First-principles data

When unstrained GeSe (orthorhombic) is measured, the band gap is 1.2 eV (approximate value).
Task: estimate the DD-r2SCANH result for GeSe in Pnma (on the lattice of SnSe).
Answer: calculated band-gap energy 1.7 eV

Q: What does HSE06 give for KRbIn2As2O in Cm, No. 8 ([010], [100] shear strain component = +0.75%)?
A: The calculated band-gap energy is 1.5 eV.

Task: estimate the HISS+SOC result for SrLaPS in R3m, No. 160.
Answer: calculated band-gap energy 1.8 eV

Task: estimate the AM05 result for MgHg2Zn2S5 in R3m.
Answer: calculated band-gap energy 0.7 eV

Task: estimate the PBEsol result for GaSbNP in P3m1, No. 156 (at the lattice parameters of GaAlNP).
Answer: calculated band-gap energy 0.0 eV

Task: estimate the HSEsol+SOC result for Pb3CdS4 (lead cadmium sulfide) in R-3m, No. 166.
Answer: calculated band-gap energy 0.7 eV

Q: What does HSE06 give for MgCdHg2S4 in I-42m?
A: The calculated band-gap energy is 1.7 eV.

Task: estimate the r2SCAN result for Lu3ZrO (lutetium zirconium oxide) in Pm-3m, No. 221.
Answer: calculated band-gap energy 0.0 eV